First-principles data

When orthorhombic cadmium(II) sulfide (CdS) [Cmc2₁, No. 36] is calculated with DFT (PBEsol), the electron effective mass m* is 0.11 m_e. Experiment gives CdS (wurtzite, P63mc) an electron mass of 0.208 m_e.

When the (11-20) surface of MgZnIn [P-6m2] (9.3 Å film) is calculated with DFT (PBEsol), the E_surf is 0.70 J m-2.

When a slab model of the (100) surface of ZrAgAl (about 11 Å thick, with copper in place of the outermost silver) is calculated with HISS, the work function φ is 3.74 eV.

When cubic SrTl₃ [Pm3̄m, No. 221] is calculated with r2SCAN meta-GGA, the lattice constant a is 4.944 Å, the density ρ is 9.630 g cm⁻³, the mean nearest-neighbour (NN) spacing is 3.496 Å and the separation of the closest pair of atoms is 3.496 Å.

When TaZn2Ga4 [I4/mmm] is calculated with WC, the density of states within about 0.4 eV of the Fermi energy is 0.358 states/eV per atom.

When NiAs-type scandium monotelluride [P6₃/mmc, No. 194] is calculated with r2SCAN-L (remark: doubtful: it includes the strain energy of another functional's geometry), the formation energy is -1.27 eV per atom.

When rhombohedral Al₂Mo₅ [R3̄m, No. 166] is calculated with EAM (force field), the G_Hill is 73.73 GPa, the E_VRH is 193.1 GPa, the C11 is 270.0 GPa, the C12 is 119.5 GPa, the C13 is 117.2 GPa and the C33 is 270.3 GPa.

When a neutral Sc vacancy (next to 12 Fe, 1 Sc and 3 Ti) in Sc3TiFe8 [R3m] (36-atom cell, from the pure elements) is calculated with PET-OMat-S (machine-learned potential), the defect formation enthalpy ΔH_f is 3.42 eV.